surface-hydroxylated m-HfO2(001) (7.6 OH_br/nm²), F atom (in F5Mo; bonded to Mo; accepting an H bond from O; one of 4 alike) of reacted MoF6 (split into F5MoO (with O from the slab, on Hf) and F (on Hf)), coverage 0.95 per nm² by r²SCAN ΔSCF on r²SCAN+rVV10 geometries (remark: its lab check passed, but had no case like this; other products may be lower) -> F 1s core-level binding energy (CLBE, from the surface's pre-adsorption vacuum level, aligned to one measured peak) 690.67 eV